Calculated properties

compound & space group & case & functional & bond distance r_Si–Ga (bond with the largest elongation, shear strain 38.5%) [angstrom] & bond distance r_Si–Ga (bond with the largest elongation, shear strain 42%) [angstrom] & bond distance r_Si–Ga (bond with the largest elongation, shear strain 45.5%) [angstrom] \\
\hline
Si & Fd-3m & ordered alloy with Ga on 1 of 16 Si sites, neutral Si15Ga cell of symmetry F-43m, in shear on (111) along [11-2], other stresses relaxed & r2SCAN meta-GGA & 2.503 & 2.511 & 2.523 \\